{"formula": "rhombohedral Sn3S4", "sg": "R-3m", "xc": "r²SCAN+rVV10", "ħω_p [eV]": 2.26, "√⟨v_F²⟩ [×10⁵ m/s]": 4.05, "resistivity–mean free path product (ρλ) [×10⁻¹⁶ Ω m²]": 42.4, "smallest principal plasma frequency [eV]": 1.52, "maximum plasma frequency [eV]": 2.56, "resistivity–mean free path product along the best axis [×10⁻¹⁶ Ω m²]": 33.5}
{"formula": "Mg3Pt2", "sg": "C2/m", "xc": "r²SCAN", "ħω_p [eV]": 5.50, "√⟨v_F²⟩ [×10⁵ m/s]": 7.92, "resistivity–mean free path product (ρλ) [×10⁻¹⁶ Ω m²]": 13.6, "smallest principal plasma frequency [eV]": 5.19, "maximum plasma frequency [eV]": 5.72, "resistivity–mean free path product along the best axis [×10⁻¹⁶ Ω m²]": 12.8}
{"formula": "monoclinic IrBi2", "sg": "P2_1/c", "xc": "r²SCAN+rVV10", "ħω_p [eV]": 1.13, "√⟨v_F²⟩ [×10⁵ m/s]": 4.04, "resistivity–mean free path product (ρλ) [×10⁻¹⁶ Ω m²]": 163, "smallest principal plasma frequency [eV]": 0.72, "maximum plasma frequency [eV]": 1.29, "resistivity–mean free path product along the best axis [×10⁻¹⁶ Ω m²]": 128}
{"formula": "orthorhombic Y6PtSe4", "sg": "Cmcm", "xc": "r²SCAN", "ħω_p [eV]": 2.24, "√⟨v_F²⟩ [×10⁵ m/s]": 3.54, "resistivity–mean free path product (ρλ) [×10⁻¹⁶ Ω m²]": 36.8, "smallest principal plasma frequency [eV]": 1.96, "maximum plasma frequency [eV]": 2.61, "resistivity–mean free path product along the best axis [×10⁻¹⁶ Ω m²]": 28.1}
{"formula": "rhombohedral Fe12As5", "sg": "R32", "xc": "r²SCAN", "ħω_p [eV]": 1.52, "√⟨v_F²⟩ [×10⁵ m/s]": 1.72, "resistivity–mean free path product (ρλ) [×10⁻¹⁶ Ω m²]": 43.9, "smallest principal plasma frequency [eV]": 1.24, "maximum plasma frequency [eV]": 1.97, "resistivity–mean free path product along the best axis [×10⁻¹⁶ Ω m²]": 29.5}
{"formula": "tetragonal GdCoSi3", "sg": "I4mm", "xc": "r²SCAN", "ħω_p [eV]": 3.42, "√⟨v_F²⟩ [×10⁵ m/s]": 4.91, "resistivity–mean free path product (ρλ) [×10⁻¹⁶ Ω m²]": 22.5, "smallest principal plasma frequency [eV]": 2.62, "maximum plasma frequency [eV]": 3.76, "resistivity–mean free path product along the best axis [×10⁻¹⁶ Ω m²]": 19.5}
{"formula": "orthorhombic FeCoP2", "sg": "Pmn2_1", "xc": "r²SCAN", "ħω_p [eV]": 3.13, "√⟨v_F²⟩ [×10⁵ m/s]": 4.16, "resistivity–mean free path product (ρλ) [×10⁻¹⁶ Ω m²]": 21.3, "smallest principal plasma frequency [eV]": 2.41, "maximum plasma frequency [eV]": 3.87, "resistivity–mean free path product along the best axis [×10⁻¹⁶ Ω m²]": 12.7}
{"formula": "SrAuSn", "sg": "P-6m2", "xc": "r²SCAN", "ħω_p [eV]": 4.45, "√⟨v_F²⟩ [×10⁵ m/s]": 8.22, "resistivity–mean free path product (ρλ) [×10⁻¹⁶ Ω m²]": 21.9, "smallest principal plasma frequency [eV]": 3.65, "maximum plasma frequency [eV]": 5.74, "resistivity–mean free path product along the best axis [×10⁻¹⁶ Ω m²]": 13.1}
{"formula": "Pd8AlGe2", "sg": "C2/m", "xc": "r²SCAN", "ħω_p [eV]": 4.73, "√⟨v_F²⟩ [×10⁵ m/s]": 5.59, "resistivity–mean free path product (ρλ) [×10⁻¹⁶ Ω m²]": 12.9, "smallest principal plasma frequency [eV]": 4.21, "maximum plasma frequency [eV]": 5.19, "resistivity–mean free path product along the best axis [×10⁻¹⁶ Ω m²]": 11.4}
{"formula": "Ba5Zn4Al", "sg": "P4/mmm", "xc": "r²SCAN", "ħω_p [eV]": 4.00, "√⟨v_F²⟩ [×10⁵ m/s]": 5.66, "resistivity–mean free path product (ρλ) [×10⁻¹⁶ Ω m²]": 18.0, "smallest principal plasma frequency [eV]": 3.52, "maximum plasma frequency [eV]": 4.22, "resistivity–mean free path product along the best axis [×10⁻¹⁶ Ω m²]": 15.6}
{"formula": "Y6Co2Pd", "sg": "Immm", "xc": "r²SCAN", "ħω_p [eV]": 1.53, "√⟨v_F²⟩ [×10⁵ m/s]": 1.60, "resistivity–mean free path product (ρλ) [×10⁻¹⁶ Ω m²]": 36.6, "smallest principal plasma frequency [eV]": 1.44, "maximum plasma frequency [eV]": 1.61, "resistivity–mean free path product along the best axis [×10⁻¹⁶ Ω m²]": 31.9}
{"formula": "tetragonal Ni5RhZn4", "sg": "P4/mmm", "xc": "r²SCAN", "ħω_p [eV]": 5.48, "√⟨v_F²⟩ [×10⁵ m/s]": 5.68, "resistivity–mean free path product (ρλ) [×10⁻¹⁶ Ω m²]": 10.2, "smallest principal plasma frequency [eV]": 5.41, "maximum plasma frequency [eV]": 5.61, "resistivity–mean free path product along the best axis [×10⁻¹⁶ Ω m²]": 9.72}
{"formula": "tetragonal Sr5Zn4Al", "sg": "P4/mmm", "xc": "r²SCAN", "ħω_p [eV]": 4.49, "√⟨v_F²⟩ [×10⁵ m/s]": 5.87, "resistivity–mean free path product (ρλ) [×10⁻¹⁶ Ω m²]": 16.2, "smallest principal plasma frequency [eV]": 4.23, "maximum plasma frequency [eV]": 4.61, "resistivity–mean free path product along the best axis [×10⁻¹⁶ Ω m²]": 14.5}
{"formula": "monoclinic Ho2Al3Si2", "sg": "C2/m", "xc": "r²SCAN", "ħω_p [eV]": 4.34, "√⟨v_F²⟩ [×10⁵ m/s]": 7.15, "resistivity–mean free path product (ρλ) [×10⁻¹⁶ Ω m²]": 19.7, "smallest principal plasma frequency [eV]": 3.92, "maximum plasma frequency [eV]": 4.66, "resistivity–mean free path product along the best axis [×10⁻¹⁶ Ω m²]": 17.8}
{"formula": "Sc8CAs3Te4", "sg": "R-3m", "xc": "r²SCAN", "ħω_p [eV]": 3.01, "√⟨v_F²⟩ [×10⁵ m/s]": 4.14, "resistivity–mean free path product (ρλ) [×10⁻¹⁶ Ω m²]": 23.3, "smallest principal plasma frequency [eV]": 2.18, "maximum plasma frequency [eV]": 3.35, "resistivity–mean free path product along the best axis [×10⁻¹⁶ Ω m²]": 19.0}
{"formula": "orthorhombic ScAuGaAl", "sg": "Pmmm", "xc": "r²SCAN", "ħω_p [eV]": 6.08, "√⟨v_F²⟩ [×10⁵ m/s]": 8.24, "resistivity–mean free path product (ρλ) [×10⁻¹⁶ Ω m²]": 11.4, "smallest principal plasma frequency [eV]": 5.92, "maximum plasma frequency [eV]": 6.33, "resistivity–mean free path product along the best axis [×10⁻¹⁶ Ω m²]": 10.4}
{"formula": "hexagonal Mg3Au3Al2", "sg": "P6_3/mcm", "xc": "r²SCAN", "ħω_p [eV]": 5.08, "√⟨v_F²⟩ [×10⁵ m/s]": 7.54, "resistivity–mean free path product (ρλ) [×10⁻¹⁶ Ω m²]": 15.3, "smallest principal plasma frequency [eV]": 4.94, "maximum plasma frequency [eV]": 5.37, "resistivity–mean free path product along the best axis [×10⁻¹⁶ Ω m²]": 13.6}
{"formula": "monoclinic Ba2Co5P4", "sg": "C2/m", "xc": "r²SCAN", "ħω_p [eV]": 2.26, "√⟨v_F²⟩ [×10⁵ m/s]": 2.71, "resistivity–mean free path product (ρλ) [×10⁻¹⁶ Ω m²]": 28.3, "smallest principal plasma frequency [eV]": 1.18, "maximum plasma frequency [eV]": 3.21, "resistivity–mean free path product along the best axis [×10⁻¹⁶ Ω m²]": 14.4}
{"formula": "tetragonal Ti2Ag3", "sg": "P4/nmm", "xc": "r²SCAN", "ħω_p [eV]": 2.92, "√⟨v_F²⟩ [×10⁵ m/s]": 3.69, "resistivity–mean free path product (ρλ) [×10⁻¹⁶ Ω m²]": 21.6, "smallest principal plasma frequency [eV]": 1.78, "maximum plasma frequency [eV]": 3.34, "resistivity–mean free path product along the best axis [×10⁻¹⁶ Ω m²]": 16.4}
{"formula": "tetragonal Nb4W3Mn", "sg": "P4/mmm", "xc": "r²SCAN", "ħω_p [eV]": 5.35, "√⟨v_F²⟩ [×10⁵ m/s]": 5.25, "resistivity–mean free path product (ρλ) [×10⁻¹⁶ Ω m²]": 10.1, "smallest principal plasma frequency [eV]": 3.58, "maximum plasma frequency [eV]": 6.04, "resistivity–mean free path product along the best axis [×10⁻¹⁶ Ω m²]": 8.01}
{"formula": "orthorhombic Sr2RhPdAl4", "sg": "Amm2", "xc": "r²SCAN", "ħω_p [eV]": 4.11, "√⟨v_F²⟩ [×10⁵ m/s]": 5.67, "resistivity–mean free path product (ρλ) [×10⁻¹⁶ Ω m²]": 17.6, "smallest principal plasma frequency [eV]": 3.18, "maximum plasma frequency [eV]": 4.76, "resistivity–mean free path product along the best axis [×10⁻¹⁶ Ω m²]": 14.1}
{"formula": "tetragonal Ir2MoIn", "sg": "P4/mmm", "xc": "r²SCAN", "ħω_p [eV]": 6.28, "√⟨v_F²⟩ [×10⁵ m/s]": 7.12, "resistivity–mean free path product (ρλ) [×10⁻¹⁶ Ω m²]": 9.19, "smallest principal plasma frequency [eV]": 6.25, "maximum plasma frequency [eV]": 6.29, "resistivity–mean free path product along the best axis [×10⁻¹⁶ Ω m²]": 8.95}
{"formula": "orthorhombic Sr2Pt3Zn4", "sg": "Cmce", "xc": "r²SCAN", "ħω_p [eV]": 3.64, "√⟨v_F²⟩ [×10⁵ m/s]": 5.32, "resistivity–mean free path product (ρλ) [×10⁻¹⁶ Ω m²]": 21.5, "smallest principal plasma frequency [eV]": 2.92, "maximum plasma frequency [eV]": 4.71, "resistivity–mean free path product along the best axis [×10⁻¹⁶ Ω m²]": 14.0}
{"formula": "tetragonal ScPd6Bi", "sg": "P4/mmm", "xc": "r²SCAN", "ħω_p [eV]": 3.31, "√⟨v_F²⟩ [×10⁵ m/s]": 5.51, "resistivity–mean free path product (ρλ) [×10⁻¹⁶ Ω m²]": 27.4, "smallest principal plasma frequency [eV]": 3.30, "maximum plasma frequency [eV]": 3.34, "resistivity–mean free path product along the best axis [×10⁻¹⁶ Ω m²]": 25.6}
{"formula": "orthorhombic TaV14W", "sg": "Cmmm", "xc": "r²SCAN", "ħω_p [eV]": 4.91, "√⟨v_F²⟩ [×10⁵ m/s]": 3.20, "resistivity–mean free path product (ρλ) [×10⁻¹⁶ Ω m²]": 7.24, "smallest principal plasma frequency [eV]": 4.06, "maximum plasma frequency [eV]": 6.00, "resistivity–mean free path product along the best axis [×10⁻¹⁶ Ω m²]": 5.00}
{"formula": "orthorhombic SrRh2B2", "sg": "Fddd", "xc": "r²SCAN", "ħω_p [eV]": 2.32, "√⟨v_F²⟩ [×10⁵ m/s]": 4.27, "resistivity–mean free path product (ρλ) [×10⁻¹⁶ Ω m²]": 41.0, "smallest principal plasma frequency [eV]": 1.69, "maximum plasma frequency [eV]": 2.71, "resistivity–mean free path product along the best axis [×10⁻¹⁶ Ω m²]": 31.4}
{"formula": "tetragonal La2Cu4AlSn3", "sg": "P-4m2", "xc": "r²SCAN", "ħω_p [eV]": 4.49, "√⟨v_F²⟩ [×10⁵ m/s]": 6.58, "resistivity–mean free path product (ρλ) [×10⁻¹⁶ Ω m²]": 16.7, "smallest principal plasma frequency [eV]": 3.58, "maximum plasma frequency [eV]": 4.88, "resistivity–mean free path product along the best axis [×10⁻¹⁶ Ω m²]": 14.2}
{"formula": "Ca3Pd4As4", "sg": "Pmmm", "xc": "r²SCAN", "ħω_p [eV]": 3.20, "√⟨v_F²⟩ [×10⁵ m/s]": 4.88, "resistivity–mean free path product (ρλ) [×10⁻¹⁶ Ω m²]": 24.7, "smallest principal plasma frequency [eV]": 2.66, "maximum plasma frequency [eV]": 3.82, "resistivity–mean free path product along the best axis [×10⁻¹⁶ Ω m²]": 17.7}
{"formula": "cubic Cs2SrNpO6", "sg": "Fm-3m", "xc": "r²SCAN", "ħω_p [eV]": 0.75, "√⟨v_F²⟩ [×10⁵ m/s]": 0.52, "resistivity–mean free path product (ρλ) [×10⁻¹⁶ Ω m²]": 48.8, "transport spin polarisation [%]": -100}
{"formula": "tetragonal ErS2", "sg": "P4/nmm", "xc": "r²SCAN", "ħω_p [eV]": 5.57, "√⟨v_F²⟩ [×10⁵ m/s]": 13.2, "resistivity–mean free path product (ρλ) [×10⁻¹⁶ Ω m²]": 21.0, "smallest principal plasma frequency [eV]": 0.28, "maximum plasma frequency [eV]": 6.82, "resistivity–mean free path product along the best axis [×10⁻¹⁶ Ω m²]": 14.0}
{"formula": "orthorhombic Nb2Pd8Ge", "sg": "Immm", "xc": "r²SCAN", "ħω_p [eV]": 3.23, "√⟨v_F²⟩ [×10⁵ m/s]": 3.88, "resistivity–mean free path product (ρλ) [×10⁻¹⁶ Ω m²]": 19.8, "smallest principal plasma frequency [eV]": 1.60, "maximum plasma frequency [eV]": 4.56, "resistivity–mean free path product along the best axis [×10⁻¹⁶ Ω m²]": 9.96}
{"formula": "orthorhombic La4Ag3Au", "sg": "Pmm2", "xc": "r²SCAN", "ħω_p [eV]": 3.15, "√⟨v_F²⟩ [×10⁵ m/s]": 4.00, "resistivity–mean free path product (ρλ) [×10⁻¹⁶ Ω m²]": 20.9, "smallest principal plasma frequency [eV]": 3.05, "maximum plasma frequency [eV]": 3.30, "resistivity–mean free path product along the best axis [×10⁻¹⁶ Ω m²]": 19.2}